We ran r²SCAN on cobalt digermanide (CoGe2) (Fm-3m, cubic) and found that its unscreened intraband plasma energy is 5.70 eV, its lowest plasmon frequency is 18.79 eV, its fraction of incident sunlight absorbed by an opaque specimen is 43 %, its luminous transmittance of a 10 nm thick film is 24 % and its mean ε2 over 800–2500 nm (interband only, no Drude term) is 22.

We ran r²SCAN on MgTiPdIn (P4mm) and found that its unscreened intraband plasma energy is 4.39 eV, its lowest principal unscreened plasma frequency is 4.01 eV, its lowest plasmon frequency is 12.39 eV, its fraction of incident sunlight absorbed by an opaque specimen is 43 %, its luminous transmittance of a 10 nm thick film is 21 % and its bandwidth of hyperbolic dispersion is 0.00 eV.

When Ba2In3Ga4Ge (P-4m2) is calculated with r²SCAN, the unscreened intraband plasma energy is 4.79 eV, the lowest principal unscreened plasma frequency is 1.99 eV, the lowest plasmon frequency is 11.32 eV, the LSPR quality factor −ε′/ε″ (λ = 633 nm) is 0.06, the fraction of incident sunlight absorbed by an opaque specimen is 38 % and the luminous transmittance of a 10 nm thick film is 19 %.

When Cs2RbCdF6 (Fm-3m, cubic) is calculated with r²SCAN, the unscreened intraband plasma energy is 1.23 eV, the lowest plasmon frequency is 0.84 eV, the extent of the optically clear region above the plasmon energy is 0.38 eV, the fraction of incident sunlight absorbed by an opaque specimen is 86 %, the luminous transmittance of a 10 nm thick film is 78 % and the mean ε2 over 800–2500 nm (interband only, no Drude term) is 0.51.

When Th6Si2PTe3 (C2/m, monoclinic) is calculated with r²SCAN+rVV10, the unscreened intraband plasma energy is 3.07 eV, the lowest principal unscreened plasma frequency is 1.83 eV, the lowest plasmon frequency is 15.35 eV, the fraction of incident sunlight absorbed by an opaque specimen is 54 %, the luminous transmittance of a 10 nm thick film is 51 % and the bandwidth of hyperbolic dispersion is 0.53 eV.

We ran r²SCAN on Sr2Pd4InGe3 (P-4m2, tetragonal) and found that its unscreened intraband plasma energy is 4.68 eV, its lowest principal unscreened plasma frequency is 3.49 eV, its lowest plasmon frequency is 12.63 eV, its LSPR quality factor −ε′/ε″ (λ = 633 nm) is 1.1, its fraction of incident sunlight absorbed by an opaque specimen is 32 % and its luminous transmittance of a 10 nm thick film is 42 %.

We ran r²SCAN on VRhGa (P63/mmc, hexagonal) and found that its unscreened intraband plasma energy is 3.44 eV, its lowest principal unscreened plasma frequency is 1.79 eV, its lowest plasmon frequency is 14.52 eV, its LSPR quality factor −ε′/ε″ (λ = 633 nm) is 0.10, its fraction of incident sunlight absorbed by an opaque specimen is 39 % and its luminous transmittance of a 10 nm thick film is 17 %.

We ran r²SCAN on MgMnCu4Ga2 (P4/mmm) and found that its unscreened intraband plasma energy is 6.39 eV, its lowest principal unscreened plasma frequency is 5.85 eV, its lowest plasmon frequency is 14.23 eV, its LSPR quality factor −ε′/ε″ (λ = 633 nm) is 0.17, its fraction of incident sunlight absorbed by an opaque specimen is 36 % and its luminous transmittance of a 10 nm thick film is 29 %.

When Sr2Zn5Sn (Cmcm, orthorhombic) is calculated with r²SCAN, the unscreened intraband plasma energy is 3.29 eV, the lowest principal unscreened plasma frequency is 2.75 eV, the lowest plasmon frequency is 11.52 eV, the LSPR quality factor −ε′/ε″ (λ = 633 nm) is 0.07, the fraction of incident sunlight absorbed by an opaque specimen is 38 % and the luminous transmittance of a 10 nm thick film is 23 %.

We ran r²SCAN on LuPt2Si2 (P4/nmm, tetragonal) and found that its unscreened intraband plasma energy is 5.10 eV, its lowest principal unscreened plasma frequency is 4.44 eV, its lowest plasmon frequency is 19.13 eV, its LSPR quality factor −ε′/ε″ (λ = 633 nm) is 0.15, its fraction of incident sunlight absorbed by an opaque specimen is 44 % and its luminous transmittance of a 10 nm thick film is 39 %.

We ran r²SCAN on Nb6MnAl2 (P-62m) and found that its unscreened intraband plasma energy is 3.75 eV, its lowest principal unscreened plasma frequency is 2.33 eV, its lowest plasmon frequency is 19.36 eV, its fraction of incident sunlight absorbed by an opaque specimen is 40 %, its luminous transmittance of a 10 nm thick film is 17 % and its bandwidth of hyperbolic dispersion is 0.00 eV.

When La2Pd2Au (P4/mbm, tetragonal) is calculated with r²SCAN, the unscreened intraband plasma energy is 3.84 eV, the lowest principal unscreened plasma frequency is 3.74 eV, the lowest plasmon frequency is 11.01 eV, the LSPR quality factor −ε′/ε″ (λ = 633 nm) is 0.24, the fraction of incident sunlight absorbed by an opaque specimen is 44 % and the luminous transmittance of a 10 nm thick film is 38 %.

When Mg2PtZn (I-4m2, tetragonal) is calculated with r²SCAN, the unscreened intraband plasma energy is 6.36 eV, the lowest principal unscreened plasma frequency is 5.32 eV, the lowest plasmon frequency is 14.37 eV, the LSPR quality factor −ε′/ε″ (λ = 633 nm) is 0.27, the fraction of incident sunlight absorbed by an opaque specimen is 35 % and the luminous transmittance of a 10 nm thick film is 21 %.

We ran r²SCAN+rVV10 on Ta2PtSe2S4 (C2/m) and found that its unscreened intraband plasma energy is 2.30 eV, its lowest principal unscreened plasma frequency is 0.24 eV, its lowest plasmon frequency is 21.58 eV, its fraction of incident sunlight absorbed by an opaque specimen is 66 %, its luminous transmittance of a 10 nm thick film is 50 % and its bandwidth of hyperbolic dispersion is 0.46 eV.

When CaY3S4 (Pmmm) is calculated with r²SCAN, the unscreened intraband plasma energy is 4.92 eV, the lowest principal unscreened plasma frequency is 3.17 eV, the lowest plasmon frequency is 2.68 eV, the extent of the optically clear region above the plasmon energy is 1.20 eV, the LSPR quality factor −ε′/ε″ (λ = 633 nm) is 2.4 and the fraction of incident sunlight absorbed by an opaque specimen is 32 %.

We ran r²SCAN on YSc2Se4 (P2/m, monoclinic) and found that its unscreened intraband plasma energy is 3.34 eV, its lowest principal unscreened plasma frequency is 2.93 eV, its lowest plasmon frequency is 1.27 eV, its extent of the optically clear region above the plasmon energy is 1.16 eV, its fraction of incident sunlight absorbed by an opaque specimen is 69 % and its luminous transmittance of a 10 nm thick film is 80 %.

When SrAgGa3 (Cmcm, orthorhombic) is calculated with r²SCAN, the unscreened intraband plasma energy is 5.17 eV, the lowest principal unscreened plasma frequency is 4.86 eV, the lowest plasmon frequency is 12.32 eV, the LSPR quality factor −ε′/ε″ (λ = 633 nm) is 0.53, the fraction of incident sunlight absorbed by an opaque specimen is 36 % and the luminous transmittance of a 10 nm thick film is 29 %.

We ran r²SCAN on BaTl3 (Cmcm, orthorhombic) and found that its unscreened intraband plasma energy is 4.34 eV, its lowest principal unscreened plasma frequency is 1.69 eV, its lowest plasmon frequency is 9.38 eV, its LSPR quality factor −ε′/ε″ (λ = 633 nm) is 0.61, its fraction of incident sunlight absorbed by an opaque specimen is 34 % and its luminous transmittance of a 10 nm thick film is 27 %.

We ran r²SCAN on Ti4ZnInC2 (P-6m2, hexagonal) and found that its unscreened intraband plasma energy is 3.87 eV, its lowest principal unscreened plasma frequency is 1.60 eV, its lowest plasmon frequency is 15.24 eV, its fraction of incident sunlight absorbed by an opaque specimen is 48 %, its luminous transmittance of a 10 nm thick film is 27 % and its bandwidth of hyperbolic dispersion is 0.00 eV.

When MgCuAuIn (F-43m, cubic) is calculated with r²SCAN, the unscreened intraband plasma energy is 7.92 eV, the lowest plasmon frequency is 11.77 eV, the LSPR quality factor −ε′/ε″ (λ = 633 nm) is 0.42, the fraction of incident sunlight absorbed by an opaque specimen is 25 %, the luminous transmittance of a 10 nm thick film is 13 % and the mean ε2 over 800–2500 nm (interband only, no Drude term) is 19.

We ran r²SCAN on La3Ru2Ga3 (C2/m) and found that its unscreened intraband plasma energy is 2.93 eV, its lowest principal unscreened plasma frequency is 2.30 eV, its lowest plasmon frequency is 11.97 eV, its LSPR quality factor −ε′/ε″ (λ = 633 nm) is 0.02, its fraction of incident sunlight absorbed by an opaque specimen is 42 % and its luminous transmittance of a 10 nm thick film is 22 %.

When Zr3Te4S2 (P3m1, trigonal) is calculated with r²SCAN+rVV10, the unscreened intraband plasma energy is 1.55 eV, the lowest principal unscreened plasma frequency is 0.11 eV, the lowest plasmon frequency is 17.87 eV, the LSPR quality factor −ε′/ε″ (λ = 633 nm) is 0.08, the fraction of incident sunlight absorbed by an opaque specimen is 60 % and the luminous transmittance of a 10 nm thick film is 49 %.

We ran r²SCAN on CaLaCu2Ge4 (Amm2) and found that its unscreened intraband plasma energy is 4.05 eV, its lowest principal unscreened plasma frequency is 2.80 eV, its lowest plasmon frequency is 14.40 eV, its fraction of incident sunlight absorbed by an opaque specimen is 43 %, its luminous transmittance of a 10 nm thick film is 28 % and its bandwidth of hyperbolic dispersion is 0.00 eV.

We ran r²SCAN on Ba2In4GaAl3 (P-4m2, tetragonal) and found that its unscreened intraband plasma energy is 3.59 eV, its lowest principal unscreened plasma frequency is 1.96 eV, its lowest plasmon frequency is 11.12 eV, its fraction of incident sunlight absorbed by an opaque specimen is 39 %, its luminous transmittance of a 10 nm thick film is 15 % and its bandwidth of hyperbolic dispersion is 0.00 eV.